DFT results

hafnium(IV) silicate (space group I4_1/amd, tetragonal), N_O–N_O pair, charge -1, spin 1/2, about C1 symmetry, nucleus: O with 1 Si at 1.62 Å and 2 Hf at 2.18 to 2.23 Å, 2.85 Å from the atom with the most spin by r2SCAN on HSE06 geometries (remark: this charge is never the stable one) => Voronoi atomic spin population ρ 0.015 electrons
4H-carborundum, Si_C–Si_C pair, 4H polytype, charge +1, spin 1/2, on the hexagonal site of C and the hexagonal site of C, about Cs symmetry, nucleus: Si with 4 C at 1.85 to 1.90 Å, 3.72 Å from the atom with the most spin, mean of 2 alike by hybrid DFT (HSE06) => Voronoi atomic spin population ρ 0.005 electrons, s-orbital spin population in the atom's PAW sphere 0.001 electrons, atomic p spin population ρp (PAW sphere) 0.002 electrons, d-orbital spin population in the atom's PAW sphere 0.002 electrons
elemental silicon, Co_i–In_Si pair, charge 0, spin 1, about C3v symmetry, nucleus: Si with 4 Si at 2.35 to 2.36 Å, 4.52 Å from the atom with the most spin, mean of 3 alike by DD-PBE0 on HSE06 geometries => Voronoi atomic spin population ρ 0.007 electrons
β-trisilicon tetranitride (space group P6_3/m, hexagonal), Al_Si–Al_Si pair, charge -1, spin 1/2, about Cs symmetry, nucleus: Si with 4 N at 1.74 Å, 3.33 Å from the atom with the most spin, mean of 2 alike by DD-PBE0 on HSE06 geometries => Voronoi atomic spin population ρ 0.000 electrons